Computed values

Formula; System; Functional; Substitution energy [eV]
CsCl-type GaCo; Co-site Re (Re_Co), 1-in-16 replacement; PET-OMat-S (machine-learned potential); 1.39